Calculated properties

Task: estimate the transition-state theory on r2SCAN+rVV10 result for an adsorbed Ir monomer on Cu(111) stretched biaxially by 1.5% (remark: not checked against measurements; functionals disagree on its spin; only a scale, as the barrier is under 3 kT).
Answer: hop frequency per pathway in the easiest direction at 25 °C 7.1e+11 s⁻¹, hop frequency per pathway in the easiest direction at 100 °C 8.3e+11 s⁻¹, hop frequency per pathway in the easiest direction at 250 °C 9.9e+11 s⁻¹ and hop frequency per pathway in the easiest direction at 400 °C 1.1e+12 s⁻¹

Task: estimate the transition-state theory on r2SCAN+rVV10 result for a single Cl atom adsorbed on Ru(0001) (remark: this method missed its lab check on barriers; the program warned about an electronic state).
Answer: hop frequency per pathway in the easiest direction at 25 °C 1e+09 s⁻¹, hop frequency per pathway in the easiest direction at 100 °C 5.2e+09 s⁻¹, hop frequency per pathway in the easiest direction at 250 °C 3.4e+10 s⁻¹ and hop frequency per pathway in the easiest direction at 400 °C 9.6e+10 s⁻¹